Computed values

| crystal | theory | remark | result |
|---|---|---|---|
| film of orthorhombic IrSi(101) on trigonal Te(10-10) | r2SCAN+rVV10 | this method failed a lab check: work of separation | work per unit area to separate the interface into two free surfaces 1.17 J/m^2 |
| film of orthorhombic ScSi(010) on cubic AlAs(110) | r2SCAN+rVV10 | this method failed a lab check: work of separation | work per unit area to separate the interface into two free surfaces 1.44 J/m^2 |
| Cmce P(010) on Fm-3m CaTe(100) | r2SCAN+rVV10 with HSE06 band edges | - | valence band discontinuity ΔEv (positive if higher in the film) 0.221 eV; conduction band discontinuity ΔEc (positive if higher in the film) -1.41 eV |
| CaI2/ZrNCl bilayer | r2SCAN+rVV10 with HSE06 band edges | - | conduction band discontinuity ΔEc (positive if higher in the top layer) 2.11 eV |
| film of monoclinic Ba2Bi2O5(10-1) on cubic PbSe(111) | r2SCAN+rVV10 | - | work per unit area to separate the interface into two free surfaces 0.676 J/m^2; minimum distance across the interface d_min 2.33 Å; interface dipole (ID) -1.63 eV |
| film of rhombohedral RbLaSe2(0001) on tetragonal BaTiO3(210), lattice match 2 | r2SCAN+rVV10 | - | work per unit area to separate the interface into two free surfaces 0.502 J/m^2; minimum distance across the interface d_min 2.69 Å; interface dipole (ID) -2.12 eV |
| film of hexagonal GaN(11-20) on Ruddlesden-Popper Ca3Ti2O7(110), lattice match 3 | r2SCAN+rVV10 with HSE06 band edges | - | valence band discontinuity ΔEv (positive if higher in the film) 1.35 eV; conduction band discontinuity ΔEc (positive if higher in the film) 0.520 eV |
| film of tetragonal NiSi3P4(102) on ferroelectric orthorhombic HfO2(110) | r2SCAN+rVV10 with HSE06 band edges | - | valence band discontinuity ΔEv (positive if higher in the film) 3.98 eV; conduction band discontinuity ΔEc (positive if higher in the film) -1.15 eV |